DFT results

Calculations on Cl<sub>Se</sub> (4-fold site) in Se<sub>2</sub>Zr in Pca2<sub>1</sub> (1/16 substitution) with SevenNet-0 (machine-learned potential) yield a substitution energy of -0.4 eV. Calculations on the AlGeO<sub>3</sub> (11-20) surface in P-31m (9.7 Å thick) with r2SCAN yield a mean distance to the nearest neighbour of 1.761 Å, a distance between the film's outermost nuclei of 9.118 Å and a shortest distance between two atoms of 1.696 Å. With r2SCAN, we obtain for the (010) surface of CaZnAs in C2/m (12.6 Å film) a surface energy of 0.7 J/m². Calculations on MgZn6O7 in R3 with r2SCAN yield a computed widest gap near the Fermi level of 1.507 eV and a computed gap between filled and empty levels of 1.507 eV. With HSE06, we obtain for the Cu<sub>5</sub>Pd (100) surface in Cmmm (5.5 Å thick) (remark: doubtful: it includes the strain energy of another functional's geometry) a surface energy of 1.4 J/m². With r²SCAN+D3(BJ), we obtain for a 2D sheet of Se<sub>4</sub>SnTa in C2/m (3L) a computed band gap of 0.0 eV. With OFR2, we obtain for Sc4RuInGa2 in R-3m a density of states within about 0.4 eV of the Fermi level of 0.441 states/eV per atom. With PBEsol, we obtain for the Ba<sub>2</sub>Se<sub>3</sub> (010) surface in P-1 (4.9 Å thick) an electron affinity of 2.1 eV. Calculations on neutral antisite vanadium on the Ti sublattice (4-fold site) in C<sub>2</sub>Ti<sub>2</sub>V in C2/m (30-atom supercell) with HSEsol yield a density of states within about 0.4 eV of the Fermi level of 0.400 states/eV per atom. Calculations on N<sub>i</sub><sup>×</sup> in Au<sub>15</sub>Pt in P-6m2 (32-atom supercell) with r2SCAN yield a density of states within about 0.4 eV of the Fermi level of 0.339 states/eV per atom. Calculations on the CrGdO<sub>3</sub> (001) surface in Pnma (10.5 Å thick) with r2SCAN (remark: not the ground state) yield a net moment of 2.0 μB per atom. Calculations on Ta<sub>Nb</sub> in Fe<sub>9</sub>LaNb<sub>2</sub> in C2/m (1/6 substitution) with r2SCAN (remark: doubtful) yield a substitution energy of -0.1 eV.